Computed values

| compound | symmetry | case | theory | remark | result |
|---|---|---|---|---|---|
| Ta2Si | I4/mmm | - | PBEsol | - | D(E) averaged from about 0.2 eV below to about 0.2 eV above EF 0.528 states/eV per atom; avg. Fermi velocity vF 5.223 10⁵ m/s; Hill shear modulus 98.66 GPa; E_Hill 255.6 GPa; C11 311.6 GPa; C12 160.1 GPa |
| HfNbMoS6 | #146 | - | HSE06 | not the ground state; doubtful | computed E_gap 0.32 eV |
| Mg2Hg2Zn3CdS8 | Pm | - | r2SCAN | - | formation energy per atom -0.90 eV per atom |
| Ir7Pd2 | P-31m | - | PET-OMat-S (machine-learned potential) | - | C44 129.0 GPa; Voigt-Reuss-Hill Poisson ratio ν_VRH 0.283; longitudinal sound velocity vl (polycrystalline) 4.946 km s⁻¹; polycrystalline shear wave velocity 2.720 km s⁻¹; elastic-constant Debye temperature TD 368.8 K |
| ZnSc2Zr | P4/mmm | - | HSE06 | - | D(E) averaged from about 0.2 eV below to about 0.2 eV above EF 0.643 states/eV per atom; avg. Fermi velocity vF 3.764 10⁵ m/s |
| Co3GaC | Pm-3m | - | SOGGA | - | longitudinal sound velocity vl (polycrystalline) 7.028 km s⁻¹; polycrystalline shear wave velocity 3.758 km s⁻¹; elastic-constant Debye temperature TD 581.2 K |
| Cs3Rb2AuBiSb | R3m | - | PBEsol+D3 | doubtful: it includes the strain energy of another functional's geometry | formation energy per atom -0.42 eV per atom |
| FePt7Si2 | #139 | - | PBEsol | - | ρ 16.42 g/cc; mean NN distance 2.500 Å; a-axis lattice constant 3.931 Å; cell length c 19.34 Å; mean Fe-site bond distance (CN = 12) 2.767 Å |
| Ga6AlP6As | #160 | - | SevenNet-0+D3(BJ) (machine-learned potential) | - | C44 25.13 GPa; Voigt-Reuss-Hill Poisson ratio ν_VRH 0.339; theoretical Vickers hardness (Hv, empirical model) 4.230 GPa; longitudinal sound velocity vl (polycrystalline) 5.307 km s⁻¹; polycrystalline shear wave velocity 2.618 km s⁻¹; elastic-constant Debye temperature TD 319.8 K |
| SnCdSSe | P2/m | -1.6% biaxial strain in the (001) plane | PBEsol | - | computed E_gap 0.00 eV |
| Ti6CrSb2 | #38 | at a pressure of 6 GPa | PBEsol | - | a-axis lattice constant 3.311 Å; b lattice parameter 12.44 Å; cell length c 7.173 Å; ρ 6.549 g/cc; mean NN distance 2.605 Å; d_min(Cr–first shell) 2.399 Å |
| Ta2NbW2Mo4 | #12 | - | MS0 | doubtful: it includes the strain energy of another functional's geometry | formation energy per atom -0.14 eV per atom |
| tellurium(IV) oxide | #15 | +4.5% [100]/[010] shear strain | rev-vdW-DF2 | - | electron effective mass 0.44 mₑ |
| NiAuSn4 | #123 | - | PBEsol | - | mean atomic volume 22.3 Å^3/atom |
| RuPd3 | #221 | - | MACE-MPA-0 (machine-learned potential) | - | mean atomic volume 14.9 Å^3/atom |
| iridium dinitride | #14 | -0.5% strain applied along the [010] axis | HSE06 | - | first-shell Ir bond distance (max.) 2.100 Å; mean lateral strain ε_lat 0.068 % |